Calculated properties

MACE-MPA-0 (machine-learned potential) run on ordered Zn0.75Hg0.25S (space group P63mc, No. 186) finished: mixing enthalpy with respect to P63mc ZnS and P63mc HgS = 11.49 meV per atom